{"formula": "amorphous InGaZnO4 generated with a cooling rate of 3 K/ps", "case": "O atom (bonded to 2 Ga and 1 Zn at 1.84 to 1.94 Å), defect-free, melt-quenched sample 2", "xc": "DFT-r2SCAN", "remark": "such values missed their lab check; a learned potential made the glass; the sign means little, as η is near 1", "C_Q(¹⁷O) [MHz]": 4.71, "asymmetry parameter η of the electric field gradient tensor": 0.97}